We ran PET-MAD (a learned potential, grain ang: 18) on the Mo Σ5(100) twist boundary (model 2) and found that its grain-boundary energy γ$_{GB}$ is 2.27 J m-2 and its GB expansion e$_{GB}$ is 0.264 Å.
When a Σ9(221) grain boundary in Cu is calculated with r2SCAN (VASP, on a learned potential's structure, coarse mesh), the grain-boundary energy γ$_{GB}$ is 0.867 J m-2.